Q: What does r²SCAN+D3(BJ) give for a neutral tellurium-on-selenium antisite (site 3 of 3) in Ga₂In₂Se₃Te in R3m (supercell size: 32 atoms, reference: pure elements)?
A: The formation energy is 0.38 eV.